r2SCAN meta-GGA predicts that an In atom (neighbours O at 2.12, 2.14, 2.16, 2.19, 2.27 and 2.34 Å; nearest metal Zn at 2.89 Å; 4.63 Å from the defect) at an O vacancy with one H 3.0 Å away (charge 0; as H on metal; the missing O was bonded to 1 In, 1 Ga and 1 Zn; the metals nearest to the vacant site are Zn at 1.7 Å, In at 2.1 Å, Ga at 2.5 Å, Zn at 3.2 Å and Zn at 3.5 Å) in amorphous InGaZnO4 cooled from the melt at 270 K/ps (remark: not checked against measurements; a learned potential made the glass; this method's Ga and In couplings were 30 to 70% too small in two measured radicals; the isotropic part lacks core polarization; this form is never the stable one in HSE06) has a ¹¹⁵In Fermi contact hyperfine coupling of 56.6 MHz, a ¹¹⁵In hyperfine coupling tensor principal component (smallest in magnitude) of 56.0 MHz, a ¹¹⁵In HFCC (intermediate-magnitude principal component) of 56.3 MHz and a principal ¹¹⁵In hyperfine coupling constant of greatest magnitude of 57.5 MHz.
HSE06 on r²SCAN geometries predicts that an In atom (neighbours O at 2.10, 2.13, 2.16, 2.21, 2.23 and 2.36 Å; nearest metal Ga at 3.03 Å; 4.51 Å from the defect) at an O vacancy with one H 3.0 Å away (charge 0; as H on metal; the missing O was bonded to 2 Ga and 1 Zn; the metals nearest to the vacant site are Zn at 2.1 Å, In at 2.1 Å, In at 2.5 Å, Ga at 3.2 Å and Ga at 3.6 Å) in amorphous In-Ga-Zn oxide (In:Ga:Zn = 2:3:1) (remark: not checked against measurements; a learned potential made the glass; this method's Ga and In couplings were 30 to 70% too small in two measured radicals; the isotropic part lacks core polarization; this form is never the stable one in HSE06) has a ¹¹⁵In Fermi contact hyperfine coupling of 81.8 MHz, a ¹¹⁵In hyperfine coupling tensor principal component (smallest in magnitude) of 80.2 MHz, a ¹¹⁵In HFCC (intermediate-magnitude principal component) of 80.8 MHz and a principal ¹¹⁵In hyperfine coupling constant of greatest magnitude of 84.3 MHz.